Simulation summary

## Cd3HgS2Te2 (Amm2)
HSE06 results
computed largest E_g near the Fermi energy: 0.900 eV
computed occupied-unoccupied gap: 0.900 eV